B3LYP-D4/C-PCM run on first transition state in the aqueous cleavage of the Si-C bond of SiF3-C2H5 (a cluster model of a low-k film, as made or after a plasma) by OH⁻, 3 further explicit waters, etchant at 1 mol/L, associative path; at this point: Si-O forms and H transfer finished: Si-C distance (bond to the leaving group) = 1.828 Å, magnitude of the imaginary frequency = 32 cm-1, Si-O distance (forming bond) = 3.021 Å, angle between the forming bond and the bond to the leaving group = 80 degrees
DD-PBE0 on HSE06 geometries run on hafnon (hafnium(IV) silicate), silicon–titanium complex (Si(Hf)–Ti(Hf)), charge -1, spin 1/2, about Cs symmetry, nucleus: Si with 4 O at 1.62 to 1.63 Å, 3.41 Å from the atom with the most spin (remark: the isotropic part lacks core polarization) finished: isotropic ²⁹Si hyperfine coupling a = -6.00 MHz, axial ²⁹Si hyperfine coupling b (A∥ = a + 2b) = -0.73 MHz
DD-r²SCAN run on CuAu-I ordered In0.5Ga0.5As, silicon–vacancy complex (Si(In)–V(In)), ordered alloy, ground-state structure in each charge state (remark: the spin is unsure; not checked against measurements) finished: transition level above valence band (0/-1) = 0.18 eV, pressure coefficient of the transition level's height above the valence band (0/-1) = -34 meV/GPa, pressure coefficient of the transition level's depth below the conduction band (0/-1) = 133 meV/GPa
PBEsol on r²SCAN geometries run on additional Sc atom in F-doped silica glass (SiOF) with 7% F, averaged over cells with only the lowest-energy site of each counted (remark: not checked against measurements; the glass is a bond-switching model) finished: transition level above valence band (+3/+2) = 1.45 eV, transition level above valence band (+2/+1) = 1.62 eV, transition level above valence band (+1/0) = 4.68 eV
hybrid DFT (HSE06) run on 2H-aluminium nitride, yttrium–zinc complex (Y(Al)–Zn(Al)), charge +1, spin 1, about C1 symmetry, nucleus: Al with 4 N at 1.87 to 1.91 Å, 4.34 Å from the atom with the most spin (remark: the isotropic part lacks core polarization) finished: isotropic ²⁷Al hyperfine coupling a = -12.3 MHz, axial ²⁷Al hyperfine coupling b (A∥ = a + 2b) = 0.58 MHz
DFT (r2SCAN) run on hexagonal zirconium (P63/mmc, No. 194), iron diffusion by exchange with a vacancy, occupying the Zr lattice site, associated with a missing Zr atom finished: magnetic moment of Fe (at the transition state) = 2.91 μB, relaxation volume (at the transition state) = -18.9 Å³, shortest Fe-Zr distance (at the transition state) = 2.64 Å
DFT-PBEsol run on RuAl (Pm-3m), randomly placed Ni atoms on Ru sites, 11.8 per 100 lattice sites, or 24% of the Ru sites finished: density of states at the Fermi level = 0.56 states/(eV atom)
DD-r²SCAN run on monoclinic gallium sesquioxide, zinc–zirconium complex (Zn(Ga)–Zr(Ga)), minimum-energy configuration at every charge state (remark: not checked against measurements) finished: relaxation volume (charge +1, Fermi level at the valence band top) = 12.3 Å³, relaxation volume (charge +1, Fermi level at the conduction band bottom) = 19.5 Å³
hybrid DFT (HSE06) run on 4H-carborundum, technetium substituting for silicon (Tc(Si)), 4H polytype, charge 0, spin 1/2, on the quasi-cubic site of Si, about C1 symmetry, nucleus: Si with 4 C at 1.88 to 1.89 Å, 3.09 Å from the atom with the most spin, mean of 2 alike finished: net spin on the atom (in its Voronoi cell) = 0.016 electrons, net s spin on the atom (in its PAW sphere) = 0.004 electrons, net p spin on the atom (in its PAW sphere) = 0.009 electrons, net d spin on the atom (in its PAW sphere) = 0.001 electrons
r²SCAN+rVV10 run on individual Ag adatom at the Mg(0001) B-step with triangular microfacets (remark: this method missed its lab check on metal adatoms; the adatom is metastable, as it's lower once it enters or rearranges the surface) finished: adsorption energy at the step's foot, from the free atom (negative if bound) = -3.029 eV
DFT (r2SCAN) run on PtAl2 (Fm-3m), fluorite-type structure, in shear on (111) along [1-10], other stresses relaxed (remark: past the first instability in r2SCAN) finished: strain normal to the plane (at 10.5% shear strain) = -1.7 %, strain normal to the plane (at 11.4% shear strain) = -2.0 %, strain normal to the plane (at 12.2% shear strain) = -2.4 %, strain normal to the plane (at 14% shear strain) = -3.5 %
r²SCAN+rVV10 run on clean monoclinic HfO2(-111) surface, band of the antisymmetric Hf-O stretch of O bonded to three Hf (mixed with the antisymmetric Hf-O stretch of O bonded to two Hf; skeletal bend at Hf bonded to seven O; one mode per cell) at the reacting site after the step HfCl3* → HfCl2* + Cl* (earlier: HfCl4 dissociates at its bond to Cl), in-plane cell area of 1.3 nm² (remark: the product may have lower forms) finished: mean length of the stretching bonds = 2.047 Å, Cartesian force constant between the bond's two atoms (along the bond) = 8.4 eV/Å²